Computed values

Crystal	Space group	System	Theory	Remark	Result
SrZn2AlSi	I4mm	-	DFT-r2SCAN	-	N(E) within ~0.2 eV of E_F 0.224 states/eV per atom; free-carrier plasma energy averaged over all directions 4.623 eV; basal-plane Drude plasma energy ħω_p 5.212 eV; intraband plasma frequency ω_p (E ∥ c) 3.130 eV; direction-averaged ρλ 20.70 10⁻¹⁶ Ω m²; basal-plane ρλ 16.91 10⁻¹⁶ Ω m²
BaAgSi6	P4/mmm	-	HISS+SOC	doubtful	N(E) within ~0.2 eV of E_F 0.262 states/eV per atom
Nb4WMo3	P4/mmm	-	AM05	-	N(E) within ~0.2 eV of E_F 0.624 states/eV per atom
TiV2Sb	P42/mmc	-	DFT-HSE06	-	N(E) within ~0.2 eV of E_F 0.746 states/eV per atom
TaV2W3	Amm2	-	DFT (LDA)	-	N(E) within ~0.2 eV of E_F 0.831 states/eV per atom
SnGe4C	I-4m2	at 3 GPa	HISS	-	N(E) within ~0.2 eV of E_F 0.025 states/eV per atom
ZrCo2P2	P-3m1	+1% [11-20] uniaxial strain	DFT (LDA)	-	N(E) within ~0.2 eV of E_F 0.846 states/eV per atom
Nb3Rh	Fm-3m	-	DFT-PBEsol	-	N(E) within ~0.2 eV of E_F 0.661 states/eV per atom; average electron speed at the Fermi level 3.628 10⁵ m/s
CaRhAl	P-62m	-	DFT-HSE06	-	N(E) within ~0.2 eV of E_F 0.400 states/eV per atom
RuPtRhAl3	Amm2	-	HISS+SOC	-	N(E) within ~0.2 eV of E_F 0.230 states/eV per atom
MoMgZn2	P4/mmm	-	DFT-HSE06	-	N(E) within ~0.2 eV of E_F 0.425 states/eV per atom; average electron speed at the Fermi level 5.731 10⁵ m/s
CGe5Si2	Pmm2	-	DFT-r2SCAN	-	N(E) within ~0.2 eV of E_F 0.054 states/eV per atom
Ca2Cu2PAs	P-6m2	-0.8% [1-100] uniaxial strain	DFT-PBEsol	-	N(E) within ~0.2 eV of E_F 0.174 states/eV per atom; elastic strain energy 0.652 meV/atom; axial stress under uniaxial loading (tensile positive) -1.358 GPa
Zr6AuAg	Pm-3	-	DFT-r2SCAN	-	N(E) within ~0.2 eV of E_F 1.114 states/eV per atom
Nb2Mo3	C2/m	-	DFT-r2SCAN	-	N(E) within ~0.2 eV of E_F 0.541 states/eV per atom
HfTiZn	P4/nmm	-	DFT-PBEsol	-	N(E) within ~0.2 eV of E_F 0.966 states/eV per atom; modulus of rigidity (Hill average) 57.04 GPa; E_Hill 147.7 GPa; C11 181.0 GPa; C12 70.30 GPa; C13 105.9 GPa